Computed values

r2SCAN+rVV10 predicts that cerium-doped tetragonal HfO2 (space group P42/nmc) with clustered, neighbouring dopants occupying 12.5% of the cation sites (fully relaxed Hf28Ce4O64 supercell) (remark: the tetragonal cell is distorted, and is tetragonal only on average) has a mean qB(Ce) of 2.41 e, a mean qB(Hf) of 2.74 e and a mean qB(O) of -1.35 e.
r2SCAN+rVV10 predicts that HfO2 + 6.25 at.% Ce (cation basis), orthorhombic Pbca, antipolar (polar-phase (001) in-plane lattice, ε∥ = +2%, this phase in its lowest-energy epitaxial orientation, single quasirandom Hf30Ce2O64 supercell) has a mean qB(Ce) of 2.41 e, a mean qB(Hf) of 2.73 e and a mean qB(O) of -1.36 e.
r2SCAN+rVV10 predicts that polar orthorhombic (Pca21) Hf0.5Zr0.5O2 with Ce on 6.25% of the cation sites ((111) film at -3% biaxial strain, one quasi-random Hf15Zr15Ce2O64 cell) has a mean qB(Ce) of 2.41 e, a mean qB(Hf) of 2.72 e, a mean qB(Zr) of 2.68 e and a mean qB(O) of -1.34 e.
r2SCAN+rVV10 gives polar o-ZrO2 with 12.5% of the cations replaced by Ce (σ = 0, single SQS configuration, Zr28Ce4O64) a mean qB(Ce) of 2.41 e, a mean qB(Zr) of 2.69 e and a mean qB(O) of -1.33 e.
r2SCAN+rVV10 gives monoclinic (P21/c) ZrO2 with Ce on 6.25% of the cation sites (clamped to the polar phase's (001) plane at +1% biaxial strain, in its own lowest orientation, one quasi-random Zr30Ce2O64 cell) a mean qB(Ce) of 2.41 e, a mean qB(Zr) of 2.68 e and a mean qB(O) of -1.33 e.
r2SCAN+rVV10 predicts that Ce-doped monoclinic HfO2 (P21/c) with 6.25% of cation sites substituted (σ = 0, single SQS configuration, Hf30Ce2O64) has a mean qB(Ce) of 2.41 e, a mean qB(Hf) of 2.72 e and a mean qB(O) of -1.35 e.
r2SCAN+rVV10 predicts that polar o-ZrO2 with 12.5% of the cations replaced by Ce (film orientation (111), +2% biaxial strain, Zr28Ce4O64 simulation cell, one quasi-random structure) has a mean qB(Ce) of 2.41 e, a mean qB(Zr) of 2.69 e and a mean qB(O) of -1.33 e.
r2SCAN+rVV10 predicts that polar o-HfO2 with 25% of the cations replaced by Ce (σ = 0, single SQS configuration, Hf24Ce8O64) has a mean qB(Ce) of 2.41 e, a mean qB(Hf) of 2.73 e and a mean qB(O) of -1.32 e.
r2SCAN+rVV10 gives Ce-doped monoclinic HfO2 (P21/c) with 3.12% of cation sites substituted (σ = 0, single SQS configuration, Hf31CeO64) a mean qB(Ce) of 2.41 e, a mean qB(Hf) of 2.72 e and a mean qB(O) of -1.36 e.